Calculated properties

Task: estimate the DFT-r2SCAN result for yttrium nickel arsenide (YNiAs) (P6_3/mmc, No. 194).
Answer: modulus of elasticity in shear 55 GPa and modulus of elasticity in tension 144 GPa

Q: What does DFT-PBEsol give for TiCrGe (P-62m)?
A: The modulus of elasticity in shear is 81 GPa and the modulus of elasticity in tension is 208 GPa.

Q: What does r2SCAN+U give for vanadium oxide (VO) (C2/m, No. 12)?
A: The modulus of elasticity in shear is 109 GPa and the modulus of elasticity in tension is 274 GPa.

Q: What does r2SCAN+U give for lanthanum iron vanadium oxide (La2FeVO6) (P2_1/c, No. 14)?
A: The modulus of elasticity in shear is 74 GPa and the modulus of elasticity in tension is 193 GPa.